SrZnAsF (P4/nmm, no. 129)
functional: G0W0 from r²SCAN (with r²SCAN's spin-orbit coupling added)
calculated lowest direct G₀W₀ quasiparticle gap including SOC: 1.76 eV
calculated G0W0+SOC direct–fundamental gap difference: 0.00 eV

MnPd5S (P4/mmm, no. 123), (001)-oriented surface
functional: RPA, on RPBE's structures
H adsorption energy (RPA): -0.53 eV

LaCrAsO (P4/nmm, no. 129), V_{O}[0] defect
functional: r²SCAN
vacancy-induced change in total magnetic moment: 0.00 Bohr magnetons

Zr5Pb3Si (P63/mcm), (11-20) surface
functional: r²SCAN
specific surface energy: 1.41 J/m^2

Mg2Pt6B (P4/mmm, no. 123)
functional: revTPSS
calculated band gap Eg: 0.00 eV

PdAl (P213), (210) surface
functional: r²SCAN
specific surface energy: 1.83 J/m^2

K2Bi8Se13 (C2/m), neutral Se vacancy, Se-rich
functional: r²SCAN
defect formation enthalpy ΔHf: 1.61 eV

MgHg3S4 (P-43m), interstitial H
functional: the study of a defect in DD-RSH-CAM (with r²SCAN+rVV10's lattice and size correction)
formation energy of interstitial H⁺ with the Fermi level at the valence band maximum (DD-RSH-CAM, H2 gas reference): -0.34 eV

Ag3BiTe4 (P-1, no. 2), V_{Ag}[0] defect, silver chemical potential at its upper limit
functional: r²SCAN+rVV10
defect formation enthalpy ΔHf: 0.25 eV

D019 YAl3 (P63/mmc)
functional: r²SCAN
degree of elongation of the equilibrium particle shape: 1.18
flatness of the equilibrium crystal shape: 1
area fraction of the dominant facet family in the Wulff shape: 42 %
⟨γ⟩_Wulff: 1.26 J/m^2
formation energy ΔEf for a 5 nm crystallite: -0.273 eV per atom
sphericity (Wulff construction): 0.95

Y3Ni2Zn9 (Immm, no. 71), (010)-oriented surface, spin-unpolarized
functional: r²SCAN
specific surface energy: 1.29 J/m^2

AgTaO3 (R-3c, no. 167), He_{i} defect
functional: r²SCAN
remark: in a cell of 20 atoms
Eb of one added He atom: -1.58 eV
volume occupied by a single inserted He atom: 5.0 Å³